Computed values

rev-vdW-DF2 run on hexagonal GST-225 [P-3m1], shear strain of +2.4% between the [0001] and [1-100] directions finished: calculated band gap Eg = 0.23 eV [measured: unstrained Ge2Sb2Te5 (hexagonal, P-3m1): optical gap = 0.5 eV]